Crystal & Symmetry & Case & Method & Remark & Result \\
\hline
amorphous In-Zn oxide (In:Zn = 1:1) & - & O atom (bonded to 2 In and 1 Zn; 2.14 Å from the defect) at interstitial H (charge -1; as a hydroxyl; nearest metals Zn at 2.3 Å, Zn at 2.5 Å, In at 2.8 Å, Zn at 3.3 Å and In at 3.3 Å) & r2SCAN & such values missed their lab check; a learned potential made the glass; it may ionize in a larger cell; metals trap two of the electrons, and in HSE06 such forms are almost never as stable as charge +1 & quadrupole coupling C_Q of ¹⁷O 5.66 MHz; field-gradient asymmetry η 0.42 \\
N1 Nb1 & P$\bar{6}$m2 & K$_{\mathrm{Nb}}$ center & PBEsol on r²SCAN geometries & not checked against measurements; a structure wasn't relaxed in its final electronic state & solution energy (against bulk K and bulk Nb) 6.58 eV \\
the reaction CHCHCHCHCH* → CHCHCHCHC* + H* on Al/Ru-terminated RuAl(110) & - & - & harmonic transition-state theory on rev-vdW-DF2 & this method missed its lab check on barriers & log10 of the forward rate constant in s⁻¹ (200 °C) 13.0; log10 of the forward rate constant in s⁻¹ (300 °C) 13.1; log10 of the forward rate constant in s⁻¹ (400 °C) 13.1; log10 of the backward rate constant in s⁻¹ (300 °C, per site at unit coverages) 6.7 \\
shorted thin-film capacitor of wurtzite-structured Al$_{0.67}$Sc$_{0.33}$N(0001) with Ti-terminated TiN(111) as top and bottom electrodes & - & 8 cation planes thick, ordered alloy with zigzag chains of the rarer cation, rock-salt TiN strained to fit the film, single domain, with Mg in place of all the outermost cations at its top interface, at the bottom electrode & PBEsol on r²SCAN+rVV10 geometries & the same calculation in r2SCAN+rVV10 missed its lab check; the electrode is strained by up to 5.6%; an interface reacted; includes any change in the interface's bonding & change in the electron barrier on polarization switching (pointing away from the electrode minus toward it) -1.07 eV \\
hydroxylated monoclinic HfO2(-111), with 2.3 terminal OH and 2.3 bridging OH per nm² & - & C atom (in C2H6GaO; bonded to 2 H, C and Ga) of the adsorbed product of the step O-GaEt2* + H2O → O-GaEt(OH)* + C2H6 (earlier: GaEt3 binds at O-H and loses Et as C2H6), coverage 0.76 per nm² & PBEsol ΔSCF on r²SCAN+rVV10 geometries & its lab check passed, but had no case like this; the product may have lower forms & core-level C 1s binding energy (from the vacuum level of the adsorbate-free surface, calibrated to one measured line) 289.69 eV \\
amorphous In-Zn oxide (In:Zn = 5:1) & - & In atom (bonded to 6 O; 2.68 Å from the defect) at an O vacancy holding one H (charge -1; as H on metal; the missing O was bonded to 4 In; nearest metals In at 2.0 Å, In at 2.2 Å, In at 2.3 Å, In at 2.4 Å and Zn at 3.3 Å) & LAK on r²SCAN geometries & such values missed their lab check, which had only other elements; a learned potential made the glass; it may ionize in a larger cell; metals trap two of the electrons, and in HSE06 such forms are almost never as stable as charge +1 & quadrupole coupling C_Q of ¹¹⁵In -66 MHz \\
amorphous SiO$_{2}$ with 4.1 OH/nm² & - & band of the O-C stretch of CH3 bonded to O (one mode per cell) at the reacting site after the step O-H* + SiMe3(OMe) → O-SiMe2(OMe)* + CH4, simulation cell of 1.5 nm² & r²SCAN+rVV10 & one small patch, and a learned potential made the glass; the product may have lower forms & mean length of the stretching bonds 1.434 Å; Cartesian force constant between the bond's two atoms (along the bond) 19.7 eV/Å²; share of the named motion in the band 62 % \\
isolated calcium adatom on an unsupported 2H-WSe$_{2}$ monolayer & - & - & dielectric-dependent range-separated hybrid r²SCAN & such values missed their lab check & transition level above valence band (+2/+1) 0.56 eV; transition level below conduction band (+2/+1) 2.02 eV; transition level relative to the vacuum level (+2/+1) -5.21 eV; transition level above valence band (+1/0) 1.83 eV; transition level below conduction band (+1/0) 0.75 eV; transition level relative to the vacuum level (+1/0) -3.94 eV \\
hydrogenated amorphous silicon-carbon alloy (a-SiC:H) with 42 at.% H (model composition Si$_{40}$C$_{44}$H$_{60}$) & - & reaction Si-H + HBr → Si-Br + H2 of one molecule with one Si-H bond, one representative scissile bond of 1.48 Å, first coordination shells: 1 H and 3 C around the attacked Si, 1 Si around the leaving H & PBE0-D3(BJ) on r²SCAN+rVV10 geometries & not checked against measurements; the glass is a bond-switching model & energy of the molecule beside the bond before it reacts (relative to the free gas and the empty glass) 0.38 eV \\
a-C:H network whose H atomic fraction is 36% (represented by C$_{96}$H$_{54}$) & - & reaction C=C + HBr → C(Br)-CH of one molecule with one C=C bond, at one 1.34 Å bond picked as typical, with the attacked C bonded to 1 H and 2 C, and the double bond's other C to 3 C at angles of 114° and 123° to the bond & r²SCAN+rVV10 & the glass is a bond-switching model & zero-point correction to the reaction energy (from the free gas and the empty glass) 0.21 eV \\
reaction Mo(acac)3* + H* → Mo(acac)2* + Hacac* on Mo(110) precovered with 9.1 H per nm² & - & 1.75 nm² cell, Hacac: acetylacetone (enol), acac: acetylacetonate & optB88-vdW//rev-vdW-DF2 & the same calculation in rev-vdW-DF2 missed its lab check on clean surfaces' barriers; the barrier may be too low, as DFT didn't follow the whole path; DFT didn't follow the whole path & activation barrier from the separately adsorbed reactants 2.71 eV \\
hydroxylated β-Ga$_{2}$O$_{3}$(010) (5.8 terminal OH/nm², 5.8 bridging OH/nm²) & - & O atom (bonded to H and C, and to Ga of the surface; donating 2 H bonds to O) of intact adsorbed MeOH, 0.73 nm⁻² coverage & PBEsol ΔSCF on r²SCAN+rVV10 geometries & not checked against measurements & core-level O 1s binding-energy shift (relative to O bonded to H and C in gaseous MeOH) -0.56 eV \\
C_O near the a-Al$_{2}$O$_{3}$/a-InGaZnO$_{4}$ interface & - & 6.3 Å deep in a-InGaZnO$_{4}$, measured from interface 2 & r2SCAN & one site in one model; one charge is only metastable; includes a wider rearrangement of the stack; a lower state of another sort isn't counted; an unsure charge correction; the same calculation in HSE06 missed its lab check & transition level above valence band of amorphous InGaZnO4 (+6/+4) 2.55 eV \\
(001)-oriented polar orthorhombic Hf$_{0.5}$Zr$_{0.5}$O$_{2}$ (space group Pca2_1) between short-circuited (110)-oriented tungsten electrodes & - & 8 cation planes thick, ordered alloy, bcc W strained to fit the film, abrupt single-domain model, polarization counted from cubic fluorite, with Nb in place of all the outermost cations and 1/2 O added for each outermost cation at its top interface, polarized toward the top interface & PBEsol on r²SCAN+rVV10 geometries & not checked against measurements & out-of-plane electric field in the film (negative if it opposes the polarization) 0.7 MV/cm \\
GaMe3 adsorbed on bare 4H-SiC(11-20) & - & molecularly adsorbed at 0.93 per nm² & RPBE-D3//r²SCAN+rVV10 & the same calculation in r2SCAN+rVV10 missed its lab check; partly dissociated, with a bond stretched by over 18%; at best metastable, as a reacted form is lower in r2SCAN+rVV10 & adsorption energy (negative if bound) -2.13 eV \\
hydrolytic cleavage of the germanium–silicon bond of the SiGe model compound GeH$_{2}$(SiH$_{3}$)-SiH$_{3}$ by H2O in an aqueous medium & - & direct pathway with no adduct intermediate, in pure water, 6 extra water molecules treated explicitly & ωB97M-V/SMD//B3LYP-D4 & this method missed its lab check; in ωB97M-V/SMD it lies below a neighboring minimum, so is no barrier from that side & Gibbs energy of the second transition state relative to the separated reactants (2 H transfers, 25 °C) 178.4 kJ/mol \\
aluminum (100) (clean starting surface, added chlorine coverage 6.3 nm⁻²) & - & recoil ejection of AlCl from the surface, kick along the outward normal to the group fragment of 1 Al and 1 Cl as a whole with ligands that it shared with its neighbours, which has 7 Al-Al and 1 Cl-Al bonds to the surface and whose Al lies 5.03 Å below the highest atom, 1.27 nm² cell at 0 K, one trajectory after a recoil of 4.885 eV & r²SCAN molecular dynamics & - & gain in potential energy (at 141.13 fs) 3.50 eV; gain in potential energy (at 176.19 fs) 3.22 eV; gain in potential energy (at 213.66 fs) 3.15 eV; gain in potential energy (at 261.85 fs) 3.54 eV; gain in potential energy (at 312.49 fs) 3.39 eV \\
W(110) with no preadsorbed species & - & band of the antisymmetric deformation of CH3 bonded to N (the higher in wavenumber of 2 such; 2 modes per cell) at the reacting site after the step SiMe3(NMe2) → SiMe3* + NMe2*, simulation cell of 1.1 nm² & rev-vdW-DF2 & such values missed their lab check in r2SCAN+rVV10; the product may have lower forms & harmonic wavenumber (intensity-weighted mean) 1431 cm-1 \\
baddeleyite (ZrO$_{2}$) & - & Ga$_{\mathrm{Zr}}$–La$_{\mathrm{Zr}}$ complex, charge -1, spin 1/2, about C1 symmetry, nucleus: O with 3 Zr at 2.06 to 2.14 Å, 2.71 Å from the atom with the most spin & HSE06 & this charge is never the stable one & principal ¹⁷O hyperfine value (smallest in size) -1.32 MHz; principal ¹⁷O hyperfine value (middle in size) -1.45 MHz; principal ¹⁷O hyperfine value (largest in size) -11.4 MHz; core-polarization part of the isotropic ¹⁷O hyperfine coupling 2.63 MHz \\
In-Ga-O in the amorphous phase (In:Ga at. ratio 1:2) & - & O atom (bonded to 1 In and 2 Ga; 2.82 Å from the defect) at interstitial H (charge -1; as a hydroxyl; nearest metals Ga at 2.5 Å, Ga at 2.5 Å, Ga at 2.5 Å, Ga at 2.6 Å and In at 2.8 Å) & LAK on r²SCAN geometries & such values missed their lab check; a learned potential made the glass; metals trap two of the electrons, and in HSE06 such forms are almost never as stable as charge +1; includes a lasting rearrangement of the glass & quadrupole coupling C_Q of ¹⁷O 2.51 MHz \\
wurtzite AlN & P63mc & Mg on Al's site next to a vacancy of N, charge -1, spin 1/2, about Cs symmetry, nucleus: N with 3 Al at 1.85 Å and 1 Mg at 2.07 Å, 4.87 Å from the atom with the most spin & HSE06 & - & net p spin on the atom (in its PAW sphere) 0.003 electrons \\
As vacancy in the interfacial region of pseudomorphic Al$_{0.25}$Ga$_{0.75}$As on GaAs(001) & - & Al$_{0.25}$Ga$_{0.75}$As side of interface 2, d = 7.8 Å, NN = 1 Al + 3 Ga & r2SCAN & one site in one model; shallow levels aren't counted & stable charge with the Fermi level at the VBM of GaAs 1 e; stable charge with the Fermi level at the CBM of GaAs -3 e \\
Ga-Zn-O in the amorphous phase (Ga:Zn at. ratio 1:1) & - & Ga atom (bonded to 4 O at 1.83 to 1.88 Å) (the lower in coupling of 2 such), undefected host, quenched structure no. 3 & r²SCAN with semicore states & such values missed their lab check; a learned potential made the glass & quadrupole coupling C_Q of ⁷¹Ga 11.5 MHz \\
amorphous Ga-Zn oxide (Ga:Zn = 1:5) & - & O atom (bonded to 1 Ga and 2 Zn; to 1 Ga and 3 Zn without the defect; 3.04 Å from the defect) at interstitial H (charge +1; as a hydroxyl; nearest metals Zn at 2.5 Å, Zn at 2.6 Å, Zn at 2.6 Å, Zn at 2.7 Å and Zn at 2.7 Å) & HSE06 on r²SCAN geometries & such values missed their lab check; a learned potential made the glass; includes a lasting rearrangement of the glass & quadrupole coupling C_Q of ¹⁷O 4.93 MHz \\